We ran DFT-PBEsol on Sn_4 on F-terminated TiN(111), F filling every site of the next N layer (putative global minimum, unreacted with the surface) (remark: the same calculation in r2SCAN+rVV10 missed its lab check; rests on an intact structure that is metastable against reacting with the surface; an idealized termination) and found that its per-atom dissociation energy of the supported cluster into isolated adatoms is 2.24 eV and its dissociation energy for loss of one atom as an isolated adatom is 3.61 eV.
When a 4-atom nickel nucleus on the clean RuO2(110) surface (putative global minimum, unreacted with the surface) is calculated with RPBE (remark: the same calculation in r2SCAN+rVV10 missed its lab check; the slab's magnetism may be an artefact), the per-atom dissociation energy of the supported cluster into isolated adatoms is 0.56 eV, the E_form per atom (vs. bulk metal) is 0.95 eV and the Eb = (E_slab + n E_atom − E_cluster/slab)/n is 3.19 eV.
When Nb_2/(2×1)-O/Mo(110) (θ_O = 0.5 ML, O at 3-fold hollow sites) (lowest-energy configuration found, surface reaction allowed) is calculated with r²SCAN+rVV10 (remark: this method missed its lab check; it reacts with the surface, and a lower structure may well be missing), the per-atom dissociation energy of the supported cluster into isolated adatoms is 1.14 eV, the E_form per atom (vs. bulk metal) is 0.13 eV and the Eb = (E_slab + n E_atom − E_cluster/slab)/n is 6.63 eV.
We ran DFT-PBEsol on a 5-atom Au nanocluster on a bare rutile TiO2(110) support (putative global minimum, unreacted with the surface) (remark: the same calculation in r2SCAN+rVV10 missed its lab check; depends on the slab's thickness) and found that its per-atom dissociation energy of the supported cluster into isolated adatoms is 1.63 eV, its dissociation energy for loss of one atom as an isolated adatom is 1.96 eV, its E_form per atom (vs. bulk metal) is 1.28 eV, its Eb = (E_slab + n E_atom − E_cluster/slab)/n is 2.46 eV and its fragmentation energy into adsorbed clusters of 3 and 2 atoms is 1.10 eV.
When a 2-atom Zn cluster on Si(111), with one CH3 on each top Si atom (lowest form found, unreacted with the surface) is calculated with DFT-PBEsol (remark: the same calculation in r2SCAN+rVV10 missed its lab check), the per-atom dissociation energy of the supported cluster into isolated adatoms is 0.07 eV, the dissociation energy for loss of one atom as an isolated adatom is 0.14 eV, the E_form per atom (vs. bulk metal) is 1.47 eV and the Eb = (E_slab + n E_atom − E_cluster/slab)/n is 0.11 eV.
When cluster of 6 Pd atoms on Ir(111) (putative global minimum, unreacted with the surface) is calculated with DFT-PBEsol (remark: the same calculation in r2SCAN+rVV10 missed its lab check; a larger cell may hold a lower, longer shape), the per-atom dissociation energy of the supported cluster into isolated adatoms is 0.35 eV, the dissociation energy for loss of one atom as an isolated adatom is 0.55 eV, the E_form per atom (vs. bulk metal) is 0.13 eV, the Eb = (E_slab + n E_atom − E_cluster/slab)/n is 4.32 eV, the fragmentation energy into adsorbed clusters of 4 and 2 atoms is 0.86 eV and the fragmentation energy into adsorbed clusters of 3 and 3 atoms is 0.84 eV.
When a 2-atom Ni cluster on α-cristobalite SiO2(101) with 2.4 OSiMe3 and 2.4 OH per nm² (lowest form found, unreacted with the surface) is calculated with rev-vdW-DF2 (remark: the same calculation in r2SCAN+rVV10 missed its lab check; may include a change of the surface itself; an atom lies within the surface; rests on an intact structure that is metastable against reacting with the surface), the per-atom dissociation energy of the supported cluster into isolated adatoms is 0.16 eV and the dissociation energy for loss of one atom as an isolated adatom is 0.32 eV.
We ran RPBE on a 4-atom manganese nucleus on the clean RuAl(110) surface (putative global minimum, unreacted with the surface) (remark: the same calculation in r2SCAN+rVV10 missed its lab check; a larger cell may hold a lower, longer shape) and found that its per-atom dissociation energy of the supported cluster into isolated adatoms is 0.07 eV, its dissociation energy for loss of one atom as an isolated adatom is 0.01 eV, its Eb = (E_slab + n E_atom − E_cluster/slab)/n is 3.03 eV and its fragmentation energy into adsorbed clusters of 2 and 2 atoms is 0.02 eV.